{"compound": "gaseous GeCl2(CO)", "system": "name: carbonyldichlorogermanium", "method": "ωB97M-V without VV10//ωB97X-D3(BJ)", "remark": "not checked against measurements", "mean static electronic polarizability [Å³]": 11.1}
{"compound": "gaseous Nb(NMe2)2", "system": "name: bis(dimethylamido)niobium", "method": "ωB97M-V without VV10//ωB97X-D3(BJ)", "remark": "not checked against measurements", "mean static electronic polarizability [Å³]": 20.1}
{"compound": "gaseous W(C2H4)(CO)5", "system": "name: pentacarbonyl(ethylene)tungsten", "method": "ωB97M-V without VV10//ωB97X-D3(BJ)", "remark": "not checked against measurements", "mean static electronic polarizability [Å³]": 22.9}
{"compound": "gaseous Rh(allyl)(CO)3", "system": "name: (allyl)tricarbonylrhodium", "method": "ωB97M-V without VV10//ωB97X-D3(BJ)", "remark": "not checked against measurements", "mean static electronic polarizability [Å³]": 17.2}
{"compound": "gaseous [LiI]2", "system": "name: lithium iodide dimer", "method": "ωB97M-V without VV10//ωB97X-D3(BJ)", "remark": "not checked against measurements", "mean static electronic polarizability [Å³]": 13.6}
{"compound": "gaseous Ga(CH2SiMe3)Cl2", "system": "name: dichloro(trimethylsilylmethyl)gallium", "method": "ωB97M-V without VV10//ωB97X-D3(BJ)", "remark": "not checked against measurements", "mean static electronic polarizability [Å³]": 19.3}
{"compound": "gaseous Rh(acac)(chd)", "system": "name: (acetylacetonato)(1,3-cyclohexadiene)rhodium", "method": "ωB97M-V without VV10//ωB97X-D3(BJ)", "remark": "not checked against measurements", "mean static electronic polarizability [Å³]": 25.6}
{"compound": "gaseous InMe(OSiMe3)", "system": "name: methyl(trimethylsiloxo)indium", "method": "ωB97M-V without VV10//ωB97X-D3(BJ)", "remark": "not checked against measurements", "mean static electronic polarizability [Å³]": 18.8}